Calculated properties

When cubic thorium rhodium boride ThRh3B [Pm-3m] is calculated with GGA-PBEsol, the electron-phonon resistivity at 300 K is 11.6 micro-ohm cm.
We ran r²SCAN on SrCaNi2P2 [P-6m2] and found that its electron-phonon resistivity at 300 K is 17.8 micro-ohm cm.